Computed values

Mo1 S4 Se4 W3, nanosheet by DFT (PBE) (remark: doubtful: it includes the strain energy of another functional's geometry) -> mixing energy relative to isostructural WSSe and MoSSe sheets -1.688 meV per atom